Simulation summary

When gaseous Y(OEt)3 (name: triethoxoyttrium) is calculated with ωB97M-V//ωB97X-D3(BJ), the weight of O-centered 2p orbitals in the vertical-ionization hole orbital is 75 %, the weight of H-centered 1s orbitals in the vertical-ionization hole orbital is 15 %, the weight of C-centered 2p orbitals in the vertical-ionization hole orbital is 8 % and the rms radius of the orbital vacated by ionization without geometry relaxation is 2.3 Å.